Simulation summary

formula	symmetry	method	mean atomic volume [Å³/atom]
Mg4SnC2Sb	P-6m2	DFT (PBEsol)	17.8
W2MnCr3	Amm2	DFT (PBEsol)	12.6
Nb4CN3	Fmm2	OFR2	10.9
Cd2Sn2S3Se	R3m	PET-OMAD-S (machine-learned potential)	22.2
TaRuN2	Pmm2	r2SCAN+SOC	11.1
CuAlSSe	I212121	SG4	19.5
LiSr2NSe	P4/mmm	r2SCAN meta-GGA	21.8
ordered Cs0.5K0.5MgSb0.25As0.75	I4mm	PET-OMat-S (machine-learned potential)	31.7